Calculated properties

1. Ge2 N8 Si1 Sn1 Zn4 (No. 1): SCAN (remark: doubtful: it includes the strain energy of another functional's geometry) Zn2SnGeN4–Zn2SiGeN4 mixing energy (Pc endmembers as reference) -1.288 meV atom⁻¹